DFT results

formula	symmetry	method	result
Ga$_{4}$Zn$_{2}$FeLa	P-4m2, #115	PBEsol	density ρ 7.08 g/cm3; energy relative to the most stable decomposition products 142 meV per atom; total density of states (TDOS) at E$_{F}$ 0.43 per eV per atom
Zr2W3Mn	P63/mmc	r2SCAN	density ρ 12.26 g/cm3; energy relative to the most stable decomposition products 59 meV per atom; cohesive energy 6.50 eV atom⁻¹; total density of states (TDOS) at E$_{F}$ 0.48 per eV per atom
Bi$_{3}$Co	P2/c, #13	r2SCAN+rVV10	density ρ 10.34 g/cm3; energy relative to the most stable decomposition products 189 meV per atom; cohesive energy 2.97 eV atom⁻¹; total density of states (TDOS) at E$_{F}$ 0.53 per eV per atom
AlNb$_{4}$C$_{2}$	Cmcm, #63	r2SCAN	density ρ 7.14 g/cm3; energy relative to the most stable decomposition products 46 meV per atom; cohesive energy 6.91 eV atom⁻¹; total density of states (TDOS) at E$_{F}$ 0.41 per eV per atom
BePt	P2$_{1}$3, #198	r2SCAN	density ρ 14.34 g/cm3; cohesive energy 5.39 eV atom⁻¹; total density of states (TDOS) at E$_{F}$ 0.281 per eV per atom
Ca$_{3}$Ba$_{6}$SiSb$_{2}$N$_{2}$	P-3m1, #164	r2SCAN+rVV10	density ρ 4.84 g/cm3; energy relative to the most stable decomposition products 111 meV per atom; cohesive energy 3.73 eV atom⁻¹; total density of states (TDOS) at E$_{F}$ 0.33 per eV per atom
GaPdF$_{7}$	C2, #5	r2SCAN+rVV10	density ρ 4.94 g/cm3; energy relative to the most stable decomposition products 7 meV per atom; cohesive energy 3.59 eV atom⁻¹
CuPdMg	P3, #143	r2SCAN	density ρ 7.50 g/cm3; energy relative to the most stable decomposition products 24 meV per atom; cohesive energy 3.69 eV atom⁻¹; total density of states (TDOS) at E$_{F}$ 0.34 per eV per atom